Task: estimate the r2SCAN with HSE06 band edges result for a magnesium-on-copper substitution (Mg_Cu) in roterbärite (BiCuPdSe3) (remark: further charges may be stable).
Answer: transition level above valence band (+1/0) 1.00 eV and transition level below conduction band (+1/0) 0.01 eV

Q: What does r2SCAN with HSE06 band edges give for a lithium-on-magnesium substitution (Li_Mg) in monoclinic Bi6MgO8(SO4)2 [C2, monoclinic] (at the allowed chemical potentials that minimize its formation energy)?
A: The formation energy with Fermi level in mid gap is -0.14 eV.